Crystal  Space group  System  Functional  Remark  Result
Bi2MnO6  P-31m, #162  -  WC  -  density of electronic states g(E) within roughly 0.2 eV on either side of the Fermi level 0.382 states/eV per atom; electron spin polarization in an energy window around EF 6.42 %; maximum local spin moment 2.651 Bohr magnetons
Zr2HfS2Te4  Cm, #8  -  r²SCAN+D3(BJ)  -  density of electronic states g(E) within roughly 0.2 eV on either side of the Fermi level 0.140 states/eV per atom
TiC  P63/mmc, #194  -  hybrid DFT (HSE06)  -  density of electronic states g(E) within roughly 0.2 eV on either side of the Fermi level 0.171 states/eV per atom; average band velocity magnitude at EF 6.106 10⁵ m/s
CdAu2GeTe4  Amm2, #38  -  SCAN  -  density of electronic states g(E) within roughly 0.2 eV on either side of the Fermi level 0.407 states/eV per atom
Zn2SrSb2  P-3m1, #164  +2.4% [1-100] uniaxial strain, lateral dimensions fixed  DFT (r2SCAN)  -  density of electronic states g(E) within roughly 0.2 eV on either side of the Fermi level 0.031 states/eV per atom; strain energy 4.064 meV/atom; σ_uniaxial (tensile > 0) 2.151 GPa
CuFeSb  P4/nmm  -  rVV10  -  density of electronic states g(E) within roughly 0.2 eV on either side of the Fermi level 0.473 states/eV per atom; electron spin polarization in an energy window around EF -6.57 %; polycrystalline shear modulus in the Voigt-Reuss-Hill approximation 41.82 GPa; E_VRH 109.4 GPa; C11 137.2 GPa; C12 83.37 GPa
Sn2GeN  P63/mmc, #194  -  LAK  -  density of electronic states g(E) within roughly 0.2 eV on either side of the Fermi level 0.337 states/eV per atom
MoTaCr2C4  P2/m, #10  -  vdW-DF2  -  density of electronic states g(E) within roughly 0.2 eV on either side of the Fermi level 0.558 states/eV per atom; electron spin polarization in an energy window around EF 27.89 %; maximum local spin moment 1.971 Bohr magnetons
Ga5NiPdSr  Imm2, #44  -  DFT (r2SCAN)  -  density of electronic states g(E) within roughly 0.2 eV on either side of the Fermi level 0.270 states/eV per atom
PbCoRhTi  F-43m, #216  -  DFT (r2SCAN)  not the ground state  density of electronic states g(E) within roughly 0.2 eV on either side of the Fermi level 0.203 states/eV per atom; average band velocity magnitude at EF 2.791 10⁵ m/s; electron spin polarization in an energy window around EF 91.69 %; polycrystalline shear modulus in the Voigt-Reuss-Hill approximation 49.96 GPa; E_VRH 136.0 GPa; C11 199.7 GPa
Ni2CoMnB4  Pm, #6  -  WC  -  density of electronic states g(E) within roughly 0.2 eV on either side of the Fermi level 0.439 states/eV per atom; electron spin polarization in an energy window around EF -2.52 %; maximum local spin moment 0.488 Bohr magnetons
Cd6Si2NF  Fm-3m  on the lattice of Ca6Si2NF  HLE17  -  density of electronic states g(E) within roughly 0.2 eV on either side of the Fermi level 0.424 states/eV per atom